Calculated properties

According to DFT-r2SCAN, CoMg₁₅ in P6̄m2, hexagonal has a shortest Mg–Co bond length of 2.98 Å and a smallest magnesium–magnesium separation d_min of 3.03 Å.
According to DFT-r2SCAN, Pt₃IrSc₂Si₄ in P4̄m2, tetragonal has a shortest Pt–Si bond length of 2.34 Å, a shortest Ir–Si bond length of 2.43 Å and a shortest Sc–Si bond length of 2.98 Å.
At the r²SCAN+U level, Na5CoO4 in Pbca shows a shortest Co–O bond length of 1.85 Å and a shortest Na–O bond length of 2.23 Å.
According to r²SCAN+U, Bi2ZnVO6 in Cm has a shortest V–O bond length of 1.68 Å, a shortest Zn–O bond length of 1.89 Å and a shortest Bi–O bond length of 2.20 Å.
According to DFT-r2SCAN, TiCe₆Si₂S₁₄ in P3, trigonal has a shortest Si–S bond length of 2.10 Å, a shortest Ti–S bond length of 2.56 Å and a shortest Ce–S bond length of 2.83 Å.
At the DFT-r2SCAN level, Ga₂PdRhLa in I4̄m2, tetragonal shows a shortest Pd–Ga bond length of 2.49 Å, a shortest Rh–Ga bond length of 2.49 Å and a shortest La–Ga bond length of 3.29 Å.
According to r²SCAN+rVV10, C₁₃H₆F₄I₂N₂S in P1̄, triclinic has a shortest H–N bond length of 1.03 Å, a shortest C–H bond length of 1.08 Å, a shortest C–F bond length of 1.33 Å, a shortest C–N bond length of 1.35 Å, a smallest carbon–carbon separation d_min of 1.38 Å and a shortest C–S bond length of 1.69 Å.
At the DFT-r2SCAN level, Sr2PtRhN2 in Pmmm shows a shortest Rh–N bond length of 1.89 Å, a shortest Pt–N bond length of 1.90 Å and a shortest Sr–N bond length of 2.69 Å.